Crystal	Space group	System	Theory	Remark	Sharvin conductance per unit width with E_F shifted by -0.2 eV [G₀/nm]	Sharvin conductance per unit width with E_F shifted by -0.1 eV [G₀/nm]	Sharvin conductance per unit width with E_F shifted by +0.1 eV [G₀/nm]	Sharvin conductance per unit width with E_F shifted by +0.2 eV [G₀/nm]
cubic niobium metal	Im-3m	isolated 2.99 nm thick (100) slab, 18-monolayer film, J ∥ [001], 300 K	RPBE on rescaled r2SCAN geometries	not checked against measurements	63.1	58.0	49.8	42.0